{"formula": "chalcopyrite ZnSiAs2", "case": "Sb_Zn center, 1 of 16 replaced", "xc": "DFT-r2SCAN", "remark": "doubtful", "substitution energy [eV]": 3.6}
{"formula": "AgInSe2", "sg": "R-3m, No. 166", "case": "Cd_Ag center, 1 of 7 replaced", "xc": "PET-MAD-S 1.6 (machine-learned potential)", "substitution energy [eV]": -0.8}